BiK5O5 (C2/m, #12) was studied in r2SCAN, where its average distance from the K site to its first coordination shell equals 2.682 Å.